DFT results

monoclinic zirconium(IV) oxide, vacancy–fluorine defect pair (VO–FO), charge 0, spin 1/2, on the O site with 4 Zr at a mean 2.21 Å and the O site with 3 Zr at a mean 2.09 Å, about C1 symmetry, nucleus: Zr with 5 O at 2.11 to 2.23 Å and 1 F at 2.23 Å, with the most spin; PBEsol on HSE06 geometries (remark: hardly checked against measurements for such a metal; much of the isotropic part may be the PAW potential's error; the isotropic part is numerically unsure by about 3 MHz; the orbital term is left out, and may be large; the isotropic part lacks core polarization); isotropic ⁹¹Zr HFCC: 36.0 MHz